DFT results

We ran r2SCAN+rVV10 on a Zr atom (in Cl3Zr; bonded to 3 Cl, and to 3 O of the surface) of the adsorbed product of the step O-H* + ZrCl4 → O-ZrCl3* + HCl on ZnO(10-10) (wurtzite), hydroxylated, with 3.0 terminal OH/nm², 3.0 bridging OH/nm² and 3.0 H2O/nm² (0.75 nm⁻² coverage) (remark: the product may have lower forms) and found that its shortest Zr-Cl bond distance is 2.39 Å, its d_max(Zr–Cl) is 2.49 Å, its shortest Zr(adsorbate)–O(surface) bond length is 2.03 Å, its largest Zr(adsorbate)–O(surface) bond distance is 2.25 Å and its height above the topmost non-hydrogen atom of the adsorbate-free surface is 0.6 Å.